formula	functional	Si-F distance in the transition state (breaking bond) [Å]	magnitude of the transition state's imaginary frequency (rigid slab) [cm-1]	net Bader charge on the adsorbate in the transition state [e]	zero-point correction to the forward barrier [eV]
splitting of adsorbed SiF₂N(CH₃)₂ into adsorbed SiFN(CH₃)₂ and one fluorine adatom on the silicon-terminated (210) face of HfSi (axis lengths b < c < a)	rev-vdW-DF2	2.35	167	-0.90	-0.03